First-principles data

r2SCAN gives the V₃Mn₂O₈ (311̄) surface (space group C2/m, no. 12) a surface energy of 0.77 J m-2.

r2SCAN gives the Hf₄SiN₃ (101̄1) surface (space group P6₃/mmc, no. 194) a surface energy of 1.99 J m-2.

PBEsol gives the TaHfN (210) surface (space group P4/nmm, no. 129) a surface energy of 2.48 J m-2.

r²SCAN+rVV10 gives the CdCN₂ (011̄2) surface (space group R3̄m, no. 166) a surface energy of 0.56 J m-2.

r²SCAN+rVV10 predicts that the SrK₄I₆ (101̄1) surface (space group R3̄c, no. 167) (remark: perhaps lowered by a distortion) has a surface energy of 0.23 J m-2.

r2SCAN predicts that the CoSrO₂ (010) surface (space group Cmcm, no. 63) has a surface energy of 0.85 J m-2.

r2SCAN predicts that the PdK₂O₂ (013) surface (space group Immm, no. 71) has a surface energy of 0.65 J m-2.

r2SCAN gives the W₅Ta₃ (211) surface (space group Im3̄m, no. 229) a surface energy of 3.58 J m-2.

r2SCAN gives the Aurivillius-phase Nb₂Bi₂CaO₉ (110) surface a surface energy of 0.93 J m-2.

r2SCAN gives the (211) surface of Zn3P2S8 (space group I-4m2) a surface energy of 0.22 J m-2.

r2SCAN predicts that the BeZr₂As (100) surface (space group P2₁/m, no. 11) has a surface energy of 1.89 J m-2.

RPBE gives the Ga₄ZnNi (211) surface (space group I4/mcm, no. 140) (non-spin-polarized) a surface energy of 0.64 J m-2.

r²SCAN+rVV10 gives the (101) surface of SrIBr (space group Pnma) a surface energy of 0.38 J m-2.

r2SCAN predicts that the IrLa (010) surface (space group Cmcm, no. 63) has a surface energy of 0.78 J m-2.

r2SCAN gives the PtFe₂ (103) surface (space group I4/mmm, no. 139) a surface energy of 1.83 J m-2.

r2SCAN predicts that the (11-20) surface of Ti3Ni4Zn (space group R-3m) (no spin) has a surface energy of 1.84 J m-2.